Compound & Symmetry & Method & Result \\
\hline
Y6SbS4 & Cmcm & r²SCAN & interband part of Im ε(ω) at a photon energy of 3 eV 5.0; interband part of Im ε(ω) at a photon energy of 5 eV 5.4 \\
Ta$_2$Rh$_9$Zn & P4/mmm, no. 123 & r²SCAN & interband part of Im ε(ω) at a photon energy of 0.5 eV 70; interband part of Im ε(ω) at a photon energy of 0.75 eV 54; interband part of Im ε(ω) at a photon energy of 1 eV 55; interband part of Im ε(ω) at a photon energy of 1.25 eV 56; interband part of Im ε(ω) at a photon energy of 1.5 eV 41; interband part of Im ε(ω) at a photon energy of 2 eV 34 \\
La$_2$RuZn$_2$ & C2/m, no. 12 & r²SCAN & interband part of Im ε(ω) at a photon energy of 0.5 eV 71; interband part of Im ε(ω) at a photon energy of 0.75 eV 46; interband part of Im ε(ω) at a photon energy of 1 eV 37; interband part of Im ε(ω) at a photon energy of 1.25 eV 32; interband part of Im ε(ω) at a photon energy of 1.5 eV 30; interband part of Im ε(ω) at a photon energy of 2 eV 22 \\
BaIrSn$_5$ & P4/mmm, no. 123 & r²SCAN & interband part of Im ε(ω) at a photon energy of 0.5 eV 66; interband part of Im ε(ω) at a photon energy of 0.75 eV 53; interband part of Im ε(ω) at a photon energy of 1 eV 49; interband part of Im ε(ω) at a photon energy of 1.25 eV 35; interband part of Im ε(ω) at a photon energy of 1.5 eV 29; interband part of Im ε(ω) at a photon energy of 2 eV 24 \\
SrMg$_3$Al$_2$ & C2/m, no. 12 & r²SCAN & interband part of Im ε(ω) at a photon energy of 0.5 eV 54; interband part of Im ε(ω) at a photon energy of 0.75 eV 40; interband part of Im ε(ω) at a photon energy of 1 eV 35; interband part of Im ε(ω) at a photon energy of 1.25 eV 32; interband part of Im ε(ω) at a photon energy of 1.5 eV 28; interband part of Im ε(ω) at a photon energy of 2 eV 24 \\
Mg$_2$Ag$_2$Sn & P4/mbm, no. 127 & r²SCAN & interband part of Im ε(ω) at a photon energy of 3 eV 6.8; interband part of Im ε(ω) at a photon energy of 5 eV 2.2 \\
Ag$_7$Au & Fm-3m, no. 225 & r²SCAN & interband part of Im ε(ω) at a photon energy of 3 eV 2.7; interband part of Im ε(ω) at a photon energy of 5 eV 4.3 \\
Mo$_2$RuAl & Immm, no. 71 & r²SCAN & interband part of Im ε(ω) at a photon energy of 0.5 eV 23; interband part of Im ε(ω) at a photon energy of 0.75 eV 25; interband part of Im ε(ω) at a photon energy of 1 eV 22; interband part of Im ε(ω) at a photon energy of 1.25 eV 19; interband part of Im ε(ω) at a photon energy of 1.5 eV 23; interband part of Im ε(ω) at a photon energy of 2 eV 26 \\
CrNi9Ge2 & P4/mmm & r²SCAN & interband part of Im ε(ω) at a photon energy of 3 eV 13; interband part of Im ε(ω) at a photon energy of 5 eV 7.2 \\
PdAl$_4$Si & I4$_1$/amd, no. 141 & r²SCAN & interband part of Im ε(ω) at a photon energy of 0.5 eV 36; interband part of Im ε(ω) at a photon energy of 0.75 eV 25; interband part of Im ε(ω) at a photon energy of 1 eV 22; interband part of Im ε(ω) at a photon energy of 1.25 eV 19; interband part of Im ε(ω) at a photon energy of 1.5 eV 24; interband part of Im ε(ω) at a photon energy of 2 eV 36 \\
Y$_2$AuIn & Fm-3m, no. 225 & r²SCAN & interband part of Im ε(ω) at a photon energy of 3 eV 12; interband part of Im ε(ω) at a photon energy of 5 eV 7.4 \\
GdNi$_2$As$_2$ & I4/mmm, no. 139 & r²SCAN & interband part of Im ε(ω) at a photon energy of 0.5 eV 40; interband part of Im ε(ω) at a photon energy of 0.75 eV 46; interband part of Im ε(ω) at a photon energy of 1 eV 37; interband part of Im ε(ω) at a photon energy of 1.25 eV 23; interband part of Im ε(ω) at a photon energy of 1.5 eV 19; interband part of Im ε(ω) at a photon energy of 2 eV 15 \\
Mg$_2$Pd$_3$Sn$_3$ & P6$_3$/mcm, no. 193 & r²SCAN & interband part of Im ε(ω) at a photon energy of 0.5 eV 63; interband part of Im ε(ω) at a photon energy of 0.75 eV 53; interband part of Im ε(ω) at a photon energy of 1 eV 43; interband part of Im ε(ω) at a photon energy of 1.25 eV 37; interband part of Im ε(ω) at a photon energy of 1.5 eV 25; interband part of Im ε(ω) at a photon energy of 2 eV 23 \\
ZrZnIn2 & P4/mmm & r²SCAN & interband part of Im ε(ω) at a photon energy of 0.5 eV 7.0; interband part of Im ε(ω) at a photon energy of 0.75 eV 12; interband part of Im ε(ω) at a photon energy of 1 eV 12; interband part of Im ε(ω) at a photon energy of 1.25 eV 13; interband part of Im ε(ω) at a photon energy of 1.5 eV 13; interband part of Im ε(ω) at a photon energy of 2 eV 29 \\
MgNi2In2 & Pmmn & r²SCAN & interband part of Im ε(ω) at a photon energy of 3 eV 14; interband part of Im ε(ω) at a photon energy of 5 eV 6.6 \\
BaMgGa$_2$ & P2$_1$/m, no. 11 & r²SCAN & interband part of Im ε(ω) at a photon energy of 0.5 eV 24; interband part of Im ε(ω) at a photon energy of 0.75 eV 26; interband part of Im ε(ω) at a photon energy of 1 eV 17; interband part of Im ε(ω) at a photon energy of 1.25 eV 19; interband part of Im ε(ω) at a photon energy of 1.5 eV 25; interband part of Im ε(ω) at a photon energy of 2 eV 16 \\